Calculated properties

At the r²SCAN level, SrPdPtSn2 (P4/nmm) shows a calculated E_g of 0.00 eV.
At the r²SCAN level, AgIn5 (Cmmm, #65) shows a calculated E_g of 0.00 eV.
According to r2SCAN+U, K2HgPu3O12 (P-1) has a calculated E_g of 1.58 eV.
According to HSE, Fr2TlCoF6 (Immm) has a calculated E_g of 2.83 eV.